1. CaCs2H4 (No. 139): r²SCAN formation energy from the elements -0.45 eV atom⁻¹